First-principles data

With DFT (r2SCAN), we obtain for ScCoAl4 (Pmma) a 3d orbital population per Sc atom (occupied states) of 1.9, an occupied Sc 3d band centre relative to EF of -2.34 eV, a 3d orbital population per Co atom (occupied states) of 8.1, an occupied Co 3d band centre relative to EF of -2.33 eV, a 3p orbital population per Al atom (occupied states) of 2.3 and an occupied Al 3p band centre relative to EF of -4.09 eV. Calculations on intermetallic La2Al3Sn (Pmm2) with DFT (r2SCAN) yield an imaginary part of the interband dielectric function at 3 eV of 16 and an imaginary part of the interband dielectric function at 5 eV of 9.2. With DFT (r2SCAN), we obtain for intermetallic Ni3PdPt3 (R-3) a density of electronic states at εF of 0.98 per eV per atom. With r2SCAN shifted to the HSE06 gap, we obtain for KYHP3O10 (P-1) a photon energy hν at the 1 per micron onset of direct absorption of 8.16 eV, a calculated absorption onset relative to the band gap of 0.69 eV, a photon energy hν at the 10 per micron onset of direct absorption of 8.67 eV, a direct-transition absorption coefficient α(589 nm) of 0.00 per μm and an ideal solar cell efficiency for a 0.5 μm thick absorber with direct absorption only of 0.0 %.